DFT results

formula; system; method; remark; result
amorphous GeS2; one triplet O2 molecule, at one cell's lowest site, centred 3.74 Å from the nearest atom of the undisturbed glass, closest contact O to S 3.37 Å, at rest; r²SCAN+rVV10; "a learned potential made the glass; the search can miss sites where the gas takes an electron or reacts"; "overall charge on the molecule by Bader partitioning -0.02 e; retained fraction of the free molecule's spin moment, m/m_free 0.99; intramolecular bond length 1.226 Å; max. glass-atom displacement 0.02 Å; glass strain energy 0.00 eV"
hydrogenated amorphous silicon carbon nitride (SiCN:H) with 39 at.% H (model composition Si₃₆N₂₂C₂₈H₅₄); one CO2 molecule, at one cell's bottleneck, in a ring of 14 Si, 8 C and 6 N atoms, centred 1.98 Å from the nearest atom of the undisturbed glass, closest contact O to H 2.27 Å, at the transition state; r²SCAN+rVV10; "the glass is a bond-switching model; for the intact gas, which may also react with the glass"; "overall charge on the molecule by Bader partitioning -0.04 e; internuclear distance of the longest bond in the molecule 1.169 Å; max. glass-atom displacement 0.86 Å; glass strain energy 0.22 eV"
non-crystalline TiSi₂O₆; one NO molecule, at one cell's bottleneck, in a ring of 3 Ti, 3 Si and 6 O atoms, centred 2.16 Å from the nearest atom of the undisturbed glass, closest contact N to O 2.32 Å, at the transition state; r²SCAN+rVV10; "a learned potential made the glass; the search can miss sites where the gas takes an electron or reacts"; "overall charge on the molecule by Bader partitioning -0.06 e; retained fraction of the free molecule's spin moment, m/m_free 0.91; intramolecular bond length 1.165 Å; max. glass-atom displacement 0.43 Å; glass strain energy 0.44 eV"
non-crystalline ZrSiO₄; one H2 molecule, at one cell's lowest site, centred 2.79 Å from the nearest atom of the undisturbed glass, closest contact H to O 2.47 Å, at rest; r²SCAN+rVV10; a learned potential made the glass; "overall charge on the molecule by Bader partitioning 0.00 e; intramolecular bond length 0.747 Å; max. glass-atom displacement 0.06 Å; glass strain energy 0.01 eV"
non-crystalline GeO₂; one H2 molecule, at one cell's lowest site, centred 3.01 Å from the nearest atom of the undisturbed glass, closest contact H to O 2.75 Å, at rest; r²SCAN+rVV10; a learned potential made the glass; "overall charge on the molecule by Bader partitioning 0.00 e; intramolecular bond length 0.748 Å; max. glass-atom displacement 0.03 Å; glass strain energy 0.00 eV"
organosilicate glass (SiCOH) with CH3/Si = 1 (Si₂₂C₂₂O₃₃H₆₆ model); one Cl2 molecule, at one cell's bottleneck, centred 1.19 Å from the nearest atom of the undisturbed glass, closest contact Cl to H 2.64 Å, at the transition state; r²SCAN+rVV10; "the glass is a bond-switching model; for the intact gas, which may also react with the glass; what the saddle joins is unconfirmed; the barrier is only a lower bound for its path; one of the path's saddles is unconfirmed, so the barrier may be too low; a lower path may be missing"; "overall charge on the molecule by Bader partitioning -0.01 e; intramolecular bond length 1.981 Å; max. glass-atom displacement 2.53 Å; glass strain energy 0.68 eV"
bond-switch-generated a-SiO₂ of normal density; one Cl2 molecule, at one cell's bottleneck, in a ring of 8 Si and 8 O atoms, centred 2.34 Å from the nearest atom of the undisturbed glass, closest contact Cl to O 2.75 Å, at the transition state; r²SCAN+rVV10; the glass is a bond-switching model; "overall charge on the molecule by Bader partitioning 0.01 e; intramolecular bond length 1.973 Å; max. glass-atom displacement 0.42 Å; glass strain energy 0.38 eV"